ordered Zr0.5Ti0.5VN in Pm; r2SCAN meta-GGA; ⟨d_NN⟩ (V site, 3-fold coordination): 2.020 Å